First-principles data

* NOF (P212121): rVV10 bulk modulus 12 GPa
* Fe5ZrSc4 (P4/mmm), at 6 GPa: PBEsol bulk modulus 151 GPa
* ScSb2O4Cl (P4/mmm): r2SCAN bulk modulus 93 GPa
* NbCo4Al3 (I4/mmm): SevenNet-l3i5 (machine-learned potential) bulk modulus 191 GPa
* Ru2Co3Ni2 (R3m): SevenNet-0 (machine-learned potential) (remark: not the ground state) bulk modulus 218 GPa
* As2Sb2Te3 (R-3m): r2SCAN+rVV10 bulk modulus 42 GPa
* Ti4PbO9 (C2): PBEsol bulk modulus 78 GPa
* TlHgN3O6 (R3): SevenNet-l3i5 (machine-learned potential) bulk modulus 15 GPa
* Sr2GeO2Se2 (C2/m): MACE-MPA-0 (machine-learned potential) bulk modulus 52 GPa
* Ca4Ir2Ni2AlGa (C2): MACE-MPA-0 (machine-learned potential) bulk modulus 70 GPa
* Fe8Co (I4/mmm): EAM (force field) bulk modulus 173 GPa
* AlGaBAs3 (Cm), on the lattice of GaAlBP3: PBEsol bulk modulus 147 GPa